First-principles data

DFT-PBEsol run on monoclinic Rb2PdHg2Cl8 (space group C2/m), Se_Cl (1-fold site), 1 out of 16 finished: substitution energy = 1.71 eV
HSE12s run on tetragonal Ta5W4Al (space group P4/mmm), (101) face, d_slab = 9.6 Å finished: WF = 3.91 eV